Simulation summary

HBr-adsorbed MgO(100) (surface density 8.5 HBr nm⁻², no preadsorbed species), reaction HBr(g) → HBr(surface, split or whole), periodic surface cell, 1.41 nm² in area by r2SCAN+rVV10 (remark: not checked against measurements; a rebuilt layer, which a real surface needn't reach) → mean reaction energy between zero coverage and this coverage -1.33 eV, avg. reaction energy, initial coverage 5.7 nm⁻², final coverage as stated -1.23 eV
initially clean m-HfO2(001) with 11.4 HCl/nm² adsorbed (rearranged structure), reaction HCl(g) → HCl(surface, split or whole), periodic surface cell, 1.05 nm² in area by rev-vdW-DF2//r2SCAN+rVV10 (remark: not checked against measurements; a rebuilt layer, which a real surface needn't reach) → mean reaction energy between zero coverage and this coverage -1.15 eV, avg. reaction energy, initial coverage 8.5 nm⁻², final coverage as stated -0.81 eV
originally bare (0001) face of alpha-Al2O3 with 5.1 oxygen atoms removed per square nanometer and 2 Cl put in place of each, reaction O(surface) + 2 HCl(g) → 2 Cl(surface) + H2O(g), periodic surface cell, 1.37 nm² in area by rev-vdW-DF2//r2SCAN+rVV10 (remark: not checked against measurements; a rebuilt layer, which a real surface needn't reach) → mean reaction energy between zero coverage and this coverage -0.85 eV, avg. reaction energy, initial coverage 2.9 nm⁻², final coverage as stated -0.05 eV
F/Al(100) with 9.4 F atoms nm⁻² adsorbed on the originally clean surface, reaction F(g) → F(surface), periodic surface cell, 1.27 nm² in area by r2SCAN+rVV10 (remark: this method missed its lab check; a rebuilt layer, which a real surface needn't reach) → mean reaction energy between zero coverage and this coverage -5.64 eV
OH-terminated a-InGaZnO4 with 1.7 HF/nm² adsorbed (rearranged structure), reaction HF(g) → HF(surface, split or whole), periodic surface cell, 1.16 nm² in area by RPBE//r2SCAN+rVV10 (remark: not checked against measurements; a rebuilt layer, which a real surface needn't reach; one patch of a glass that a learned potential made) → mean reaction energy between zero coverage and this coverage -1.09 eV, avg. reaction energy, initial coverage 0.9 nm⁻², final coverage as stated -1.41 eV
Cl-passivated Si0.5Ge0.5(100)-2×1 (1 Cl/dimer atom) at an added O coverage of 0.8 atoms nm⁻², reaction O(g) → O(surface), periodic surface cell, 1.23 nm² in area by HSE06//r2SCAN+rVV10 (remark: r2SCAN+rVV10 missed its lab check on metals; a rebuilt layer, which a real surface needn't reach; one random arrangement of the alloy) → mean reaction energy between zero coverage and this coverage -6.19 eV
fluorinated wurtzite ZnO(0001), with 5.6 bridging F per nm², after adsorbing 1.8 HF per nm², reaction HF(g) → HF(surface, split or whole), 1.08 nm² cell by RPBE//r2SCAN+rVV10 (remark: not checked against measurements; a rebuilt layer, which a real surface needn't reach; the polar slab has an unscreened field) → mean reaction energy between zero coverage and this coverage -1.10 eV, avg. reaction energy, initial coverage 0.9 nm⁻², final coverage as stated -1.01 eV
H-terminated Si(111) (one H per top Si atom) with 2.6 H per nm² replaced by I, reaction H(surface) + 1/2 I2(g) → I(surface) + 1/2 H2(g), periodic surface cell, 1.15 nm² in area by HSE06//r2SCAN+rVV10 (remark: r2SCAN+rVV10 missed its lab check on metals) → mean reaction energy between zero coverage and this coverage -0.82 eV
initially bare W(110), after adsorbing 3.5 O per nm², reaction 1/2 O2(g) → O(surface), 0.85 nm² cell by rev-vdW-DF2//r2SCAN+rVV10 (remark: r2SCAN+rVV10 missed its lab check) → mean reaction energy between zero coverage and this coverage -4.39 eV, avg. reaction energy, initial coverage 1.2 nm⁻², final coverage as stated -4.44 eV
Cl/Pt(110) with 4.6 Cl atoms nm⁻² adsorbed on the originally clean surface, reaction HCl(g) → Cl(surface) + 1/2 H2(g), periodic surface cell, 0.87 nm² in area by rev-vdW-DF2//r2SCAN+rVV10 (remark: r2SCAN+rVV10 missed its lab check; its electronic state is in doubt; r2SCAN+rVV10's magnetism here may be an artefact) → mean reaction energy between zero coverage and this coverage -1.13 eV
initially bare TiN(100) with 5.6 N per nm² removed and 3 F put in place of each, reaction N(surface) + 3/2 F2(g) → 3 F(surface) + 1/2 N2(g), periodic surface cell, 0.71 nm² in area by r2SCAN+rVV10 (remark: not checked against measurements; a rebuilt layer, which a real surface needn't reach) → mean reaction energy between zero coverage and this coverage -11.27 eV
initially bare bixbyite In2O3(111), after replacing 5.1 O per nm² by 2 Cl each, reaction O(surface) + 2 HCl(g) → 2 Cl(surface) + H2O(g), 1.78 nm² cell by rev-vdW-DF2//r2SCAN+rVV10 (remark: not checked against measurements; a rebuilt layer, which a real surface needn't reach) → mean reaction energy between zero coverage and this coverage -1.71 eV, avg. reaction energy, initial coverage 3.4 nm⁻², final coverage as stated -1.01 eV
HF-adsorbed InP(110) (surface density 2.0 HF nm⁻², no preadsorbed species), reaction HF(g) → HF(surface, split or whole), periodic surface cell, 1.47 nm² in area by r2SCAN+rVV10 (remark: this method missed its lab check on metals; a rebuilt layer, which a real surface needn't reach) → mean reaction energy between zero coverage and this coverage -1.19 eV, avg. reaction energy, initial coverage 0.7 nm⁻², final coverage as stated -1.31 eV
initially bare β-Si3N4(10-10), after adsorbing 4.5 HCl per nm², reaction HCl(g) → HCl(surface, split or whole), 1.32 nm² cell by rev-vdW-DF2//r2SCAN+rVV10 (remark: not checked against measurements; a rebuilt layer, which a real surface needn't reach) → mean reaction energy between zero coverage and this coverage -3.60 eV, avg. reaction energy, initial coverage 3.0 nm⁻², final coverage as stated -2.79 eV
TiO2(110) (rutile, initially clean) + 7.8 HBr(ads) per nm², reaction HBr(g) → HBr(surface, split or whole), periodic surface cell, 1.15 nm² in area by rev-vdW-DF2//r2SCAN+rVV10 (remark: not checked against measurements; sensitive to the slab's thickness) → mean reaction energy between zero coverage and this coverage -0.69 eV, avg. reaction energy, initial coverage 5.2 nm⁻², final coverage as stated -0.33 eV
initially bare Ir(111), after adsorbing 11.8 N per nm², reaction 1/2 N2(g) → N(surface), 0.76 nm² cell by RPBE//r2SCAN+rVV10 (remark: r2SCAN+rVV10 missed its lab check) → mean reaction energy between zero coverage and this coverage 0.94 eV, avg. reaction energy, initial coverage 7.9 nm⁻², final coverage as stated 1.65 eV
initially bare Cu(110), after adsorbing 16.7 Cl per nm², reaction Cl(g) → Cl(surface), 0.72 nm² cell by r2SCAN+rVV10 (remark: this method missed its lab check; a rebuilt layer, which a real surface needn't reach) → mean reaction energy between zero coverage and this coverage -3.05 eV
4H-SiC(0001), with one H on each top Si atom, after adsorbing 4.1 HF per nm², reaction HF(g) → HF(surface, split or whole), periodic surface cell, 0.98 nm² in area by RPA@PBEsol//r2SCAN+rVV10 (remark: r2SCAN+rVV10 missed its lab check on metals; a rebuilt layer, which a real surface needn't reach; on the hexagonally stacked one of this polytype's two terraces) → mean reaction energy between zero coverage and this coverage -0.90 eV
rearranged form of fluorinated β-Ga2O3(010), with terminal F and bridging F, after replacing 2.9 O per nm² by 2 F each, reaction O(surface) + 2 HF(g) → 2 F(surface) + H2O(g), 1.37 nm² cell by r2SCAN+rVV10 (remark: not checked against measurements; a rebuilt layer, which a real surface needn't reach) → mean reaction energy between zero coverage and this coverage -1.14 eV, avg. reaction energy, initial coverage 2.2 nm⁻², final coverage as stated -1.49 eV
α-cristobalite SiO2(101) with 4.9 single silanols per nm², after adsorbing 1.2 HF per nm², reaction HF(g) → HF(surface, split or whole), 1.63 nm² cell by HSE06//r2SCAN+rVV10 (remark: not checked against measurements) → mean reaction energy between zero coverage and this coverage -0.96 eV, avg. reaction energy, initial coverage 0.6 nm⁻², final coverage as stated -0.97 eV
initially bare AlN(10-10) with 3.2 N per nm² removed and 3 Br put in place of each, reaction N(surface) + 3 HBr(g) → 3 Br(surface) + NH3(g), periodic surface cell, 0.93 nm² in area by HSE06//r2SCAN+rVV10 (remark: not checked against measurements; a rebuilt layer, which a real surface needn't reach) → mean reaction energy between zero coverage and this coverage -3.36 eV, avg. reaction energy, initial coverage 2.2 nm⁻², final coverage as stated -1.36 eV
Cl/Ru(0001) with 5.3 Cl atoms nm⁻² adsorbed on the originally clean surface, reaction Cl(g) → Cl(surface), periodic surface cell, 0.76 nm² in area by rev-vdW-DF2//r2SCAN+rVV10 (remark: r2SCAN+rVV10 missed its lab check) → mean reaction energy between zero coverage and this coverage -3.99 eV
S/Ni(100) with 16.7 S atoms nm⁻² adsorbed on the originally clean surface, reaction 1/2 S2(g) → S(surface), periodic surface cell, 0.96 nm² in area by rev-vdW-DF2//r2SCAN+rVV10 (remark: r2SCAN+rVV10 missed its lab check; a rebuilt layer, which a real surface needn't reach; its electronic state is in doubt) → mean reaction energy between zero coverage and this coverage -2.26 eV, avg. reaction energy, initial coverage 12.5 nm⁻², final coverage as stated -1.73 eV
initially bare NiO(100), after replacing 2.9 O per nm² by 2 Cl each, reaction O(surface) + 2 HCl(g) → 2 Cl(surface) + H2O(g), 1.38 nm² cell by rev-vdW-DF2//r2SCAN+rVV10 (remark: not checked against measurements; a rebuilt layer, which a real surface needn't reach) → mean reaction energy between zero coverage and this coverage -1.66 eV, avg. reaction energy, initial coverage 0.7 nm⁻², final coverage as stated -1.72 eV